Simulation summary

Mg3ZnO4 in C2/m, +1.5% biaxial strain in the (001) plane by DFT-PBE -> longest Mg bond length in the first coordination shell 2.164 angstrom, (001) out-of-plane strain -0.975 %
FeSe in Cmme by DFT-HSE06 -> magnetic moment per atom 0.00 μB/atom
Sn2GePb2 in Imm2 by DFT (LDA) -> softest optical mode frequency at q = 0 (negative if unstable) 22.84 cm⁻¹
ordered In0.5Ga0.5Te in I222, +2.25% strain applied along the [100] axis by DFT-PBE -> longest Ga bond length in the first coordination shell 3.649 angstrom, avg. transverse strain εT -0.565 %
ScBN2 in P3m1 by DFT-PBEsol -> D_calc 3.481 g/cm^3, average nearest-neighbor distance ⟨dNN⟩ 1.688 angstrom, lattice constant a 3.044 angstrom, unit-cell edge length c 4.980 angstrom, mean bond length between the B site and its 4 nearest neighbours 1.739 angstrom
Sn3N4 in I-43d, under an applied pressure of 15 GPa by DFT-r2SCAN -> volume 12.4 Å³ per atom
cubic GeTe in Fm-3m by PET-OMat-S (machine-learned potential) (remark: doubtful: it includes the strain energy of another functional's geometry) -> enthalpy of formation -0.08 eV atom⁻¹; vs observed: GeTe (R3m): formation enthalpy = -33.4 kJ/mol (298 K)
NdCoAuSi3 in P-6m2 by DFT-PBE (remark: not the ground state) -> volume 16.6 Å³ per atom
ordered Mo0.5W0.5S2 in P-6m2 by DFT-PBE -> calculated direct gap Eg,dir 1.387 eV; vs observed: Mo0.5W0.5S2 (alloy, P63/mmc): smallest direct gap = 1.86 eV (300 K, A exciton transition energy, exciton binding not added)
Hg4Zn4S7Se in P3m1, under uniaxial strain of -4.5% in the [0001] direction, other dimensions fixed by PET-OMat-S (machine-learned potential) -> strain energy 17.15 meV/atom, uniaxial normal stress (compression negative) -5.213 GPa
NiCu in Fdd2 by DFT-PBE -> maximum site-projected spin moment 0.224 μ_B
ordered In0.5Ga1.5O3 in R3, -1.2% strain applied along the [0001] axis by PET-OMAD-S (machine-learned potential) (remark: without LO-TO splitting) -> highest optical phonon frequency at Γ 648 cm⁻¹
Mn2CoNi in P4/mmm by MEAM (force field) (remark: doubtful: it relaxed to a cell whose proportions differ from the given one's by over 8%; without LO-TO splitting) -> highest optical phonon frequency at Γ 277 cm⁻¹
ordered HfSe1.5Te0.5, isolated sheet, +2.4% in-plane biaxial strain by DFT-PBEsol -> valence band maximum below the vacuum level 5.05 eV
ErGa3 in Pm-3m, under an applied pressure of 5 GPa by DFT-PBEsol -> magnetic moment per atom 0.61 μB/atom
Ag2NiSn in Pm, +1.2% biaxial strain in the (001) plane by DFT-PBE -> average DOS within approximately ±0.2 eV of the Fermi level 0.400 states/eV per atom, strain energy 1.617 meV/atom, mean in-plane normal stress in the tension-positive convention 1.292 GPa